Simulation summary

formula, space group, system, theory, remark, substitution energy E_sub [eV]
Na₄AgCl₅, C2/m, "Se incorporated on the Cl sublattice (site 2 of 3), on 1 of 15 sublattice sites", SevenNet-0+D3(BJ) (machine-learned potential), -, 3.2
chalcopyrite CuBSe₂, I4̄2d, "Zn incorporated on the B sublattice, on 1 of 8 sublattice sites", HSE06, doubtful: it includes the strain energy of another functional's geometry, -0.4
Cs₂ThBrI₅, I4mm, "Ra incorporated on the Cs sublattice, on 1 of 8 sublattice sites", SCAN, doubtful: it includes the strain energy of another functional's geometry, 1.0
MgZrRh, Pnma, "Pd incorporated on the Rh sublattice, on 1 of 8 sublattice sites", r2SCAN+rVV10, -, 0.2
MgGa₂SnAs₄, I4̄2m, "Hg incorporated on the Ga sublattice, on 1 of 10 sublattice sites", PET-OMAD-S+D3(BJ) (machine-learned potential), -, 1.1
Sc3RuAl2, P4/mmm, "Fe substituting for Ru, 1 in 4", SOGGA, -, 1.0
YPdTl, P31m, "Sn incorporated on the Tl sublattice, on 1 of 9 sublattice sites", r2SCAN, -, -0.9
Zr2Ta2WC5, Cm, "Hf substituting for Zr (site 2 of 2), 1 in 6", SevenNet-0 (machine-learned potential), -, -0.3
cinnabar-type HgSe, -, "Ir incorporated on the Hg sublattice, on 1 of 12 sublattice sites", rev-vdW-DF2, -, 0.9
Zr₅Ti₃N₈, Cmm2, "Mo incorporated on the Zr sublattice (site 1 of 4), on 1 of 10 sublattice sites", optPBE-vdW, doubtful: it includes the strain energy of another functional's geometry, 2.9
NbPt₂, Immm, "Na incorporated on the Nb sublattice, on 1 of 9 sublattice sites", PBEsol, doubtful, 3.3
CoTe, P4/nmm, "Br incorporated on the Te sublattice, on 1 of 16 sublattice sites", HSE06, doubtful: it includes the strain energy of another functional's geometry, 0.5
K₃ZnF₆, I4/m, "Cs incorporated on the K sublattice (8-fold site), on 1 of 9 sublattice sites", HSE06, -, 0.1
CsRbNa₂S₂, P4mm, "Cd incorporated on the Na sublattice, on 1 of 8 sublattice sites", PBEsol, -, 1.9
Mn₃Fe₂Ge₃, P6₃/mcm, "Os incorporated on the Fe sublattice, on 1 of 8 sublattice sites", HSE06, -, -0.1
TaN, P-62m, "Ni substituting for Ta (6-fold site), 1 in 18", r2SCAN+rVV10, doubtful: it includes the strain energy of another functional's geometry, 4.0